First-principles data

TiB2 in P6/mmm, No. 191, vacancy-mediated migration of Co, on Ti's site, paired with a vacancy of Ti by r2SCAN (remark: not checked against measurements; may not be converged with the cell's size) → binding energy of the solute–vacancy pair (positive values mean binding) 0.13 eV
Al2O3 in R-3c, No. 167, decohesion between adjacent (10-10) planes, corundum-type structure, cut between atomic planes 1.15 Å apart, with O outermost on both sides by r2SCAN → surface broken bond density D_b 25.9 per nm², P-wave modulus perpendicular to the plane 505 GPa
β-LiSn, r2SCAN structure by LAK + Boltzmann transport with a constant mean free path (remark: the same calculation in r2SCAN missed its lab check) → 1/(e·abs(mean R_H)) at 295 K 1.42 ×10²² cm⁻³, μ_Hall/ℓ (T = 295 K, MFP ℓ in nm) 2.24 cm²/(V s)
HfO2 in the monoclinic P21/c structure, cation sublattice 6.25% occupied by W and 3.12% vacant to compensate the dopant charge, stress-free, one quasi-random Hf29W2O64 cell by PBEsol → ⟨ε^S⟩, static relative permittivity 19.1, smallest principal static relative permittivity, strain-clamped 16.3, intermediate principal static dielectric constant at constant strain 19.9, largest principal static ε_r at constant strain 21.0
amorphous SiO2 with 4.1 OH per nm², surface Si atom (bonded to 3 O, and to O of the adsorbate; 1.2 Å below the adsorbate-free surface's top heavy atom) beside reacted CO2 (inserted into a surface Si-O bond), coverage 0.69 per nm² by HSE06 ΔSCF on r²SCAN+rVV10 geometries (remark: its lab check passed, but had no case like this; one small patch, and a learned potential made the glass; the surface is metastable, as it has a lower form; other products may be lower) → binding energy E_b of the silicon 2p3/2 level with respect to the vacuum level of the surface without adsorbates (calibrated to one measured line) 109.33 eV, ΔE_B(Si 2p3/2) relative to the substrate line 0.42 eV
In vacancy with 3 added H atoms near the amorphous HfO2/amorphous In3GaZn2O8 interface, 3.2 Å into the amorphous In3GaZn2O8 from interface 1 by r2SCAN (remark: one site in one model; not checked against measurements) → binding energy against dissociation into 3 free H atoms (positive = bound), at E_F = E_V + E_g/2 of amorphous In3GaZn2O8 13.05 eV, passivation energy gain relative to 3 free H atoms (positive = bound), for the Fermi level at E_C in a-In3GaZn2O8 11.65 eV
addition reaction WO2Cl2 + SiH4 → WO(SiH3)(OH)Cl2 in the gas phase by CCSD(T)//ωB97X-D3(BJ) (remark: not checked against measurements) → reaction enthalpy ΔH_r (298 K) 56.2 kJ/mol
gaseous IrOBr, name: bromooxoiridium by ωB97M-V//ωB97X-D3(BJ) (remark: a ground state's spin is unsure) → Ir 5d AO contribution to the excess-electron MO (optimized anion) 57 %, O 2p AO contribution to the excess-electron MO (optimized anion) 28 %, Br 4p AO contribution to the excess-electron MO (optimized anion) 6 %, Ir 6s AO contribution to the excess-electron MO (optimized anion) 6 %, r.m.s. radius of the attached electron's orbital in the geometry-optimised anion 1.6 Å